monoclinic Pt3Se4Te2 (Cm), pressurized to 4.5 GPa; vdW-DF2; electronic DOS in a window of about ±0.2 eV centered on the Fermi energy: 0.329 states/eV per atom
tetragonal PdAl6 (P4/mmm); WC; electronic DOS in a window of about ±0.2 eV centered on the Fermi energy: 0.414 states/eV per atom
rhombohedral ScNiCr2O6 (R3); LAK (remark: not the ground state); electronic DOS in a window of about ±0.2 eV centered on the Fermi energy: 0.484 states/eV per atom; spin polarization near EF: 100 %; largest single-site spin moment (m_max): 2.719 Bohr magnetons
rhombohedral Rh4Fe (R-3m), pressurized to 12 GPa; r2SCAN; electronic DOS in a window of about ±0.2 eV centered on the Fermi energy: 1.149 states/eV per atom; spin polarization near EF: -13.05 %; largest single-site spin moment (m_max): 3.029 Bohr magnetons
monoclinic Co3PtCu4 (P2/m); optPBE-vdW; electronic DOS in a window of about ±0.2 eV centered on the Fermi energy: 1.007 states/eV per atom; spin polarization near EF: -64.75 %; largest single-site spin moment (m_max): 1.726 Bohr magnetons
NiMo (Pm-3m); revTPSS; electronic DOS in a window of about ±0.2 eV centered on the Fermi energy: 1.529 states/eV per atom; mean carrier speed at the Fermi energy: 3.370 10⁵ m/s
Lu4ZrAg5 (P4/mmm); r2SCAN; electronic DOS in a window of about ±0.2 eV centered on the Fermi energy: 0.756 states/eV per atom; arithmetic mean of the Voigt and Reuss shear moduli: 29.20 GPa; Young's modulus (Voigt–Reuss–Hill average): 78.73 GPa; elastic stiffness coefficient c11: 110.4 GPa; elastic stiffness coefficient c12: 75.02 GPa; elastic stiffness coefficient c13: 73.63 GPa
tetragonal ScHfGa (P4/nmm); WC; electronic DOS in a window of about ±0.2 eV centered on the Fermi energy: 0.828 states/eV per atom
monoclinic Cu4NiSn (C2); LDA; electronic DOS in a window of about ±0.2 eV centered on the Fermi energy: 0.391 states/eV per atom
rhombohedral CrB2 (R-3m), +2.4% (10-10) biaxial strain; PBEsol; electronic DOS in a window of about ±0.2 eV centered on the Fermi energy: 0.431 states/eV per atom; total energy per atom referenced to zero strain: 18.73 meV per atom; mean in-plane normal stress in the tension-positive convention: 15.63 GPa
rhombohedral Sn6NO (R-3), lattice fixed to that of V6NO; HSE06; electronic DOS in a window of about ±0.2 eV centered on the Fermi energy: 0.393 states/eV per atom
Pb2TeSe (P4/mmm), on the lattice of Ba2TeSe; AM05; electronic DOS in a window of about ±0.2 eV centered on the Fermi energy: 0.546 states/eV per atom; mean carrier speed at the Fermi energy: 3.522 10⁵ m/s
CuGaOTe (P4/nmm), on the lattice of CuAlOTe; r2SCAN; electronic DOS in a window of about ±0.2 eV centered on the Fermi energy: 0.370 states/eV per atom
tetragonal TiRh4Zn2Ge (P4/mmm), -2% (001) biaxial strain; r2SCAN; electronic DOS in a window of about ±0.2 eV centered on the Fermi energy: 0.228 states/eV per atom; mean in-plane normal stress in the tension-positive convention: -3.197 GPa
trigonal Fe5Pb (P-3m1), NM calculation; r2SCAN; electronic DOS in a window of about ±0.2 eV centered on the Fermi energy: 1.733 states/eV per atom; energy relative to the ferromagnetically initialized state: 1068 meV per Fe atom
Ti2NiZn5 (I4/mmm); v2-sregTM; electronic DOS in a window of about ±0.2 eV centered on the Fermi energy: 0.694 states/eV per atom